## Sr₂CuRuFe₂Si₄ in C222, No. 21
PBEsol results
remark: doubtful
mean density of states in a window of roughly ±0.2 eV centred on E_F: 0.673 states/eV per atom
near-E_F spin polarization: -3.96 %
max. atomic spin moment m_s: 1.193 Bohr magnetons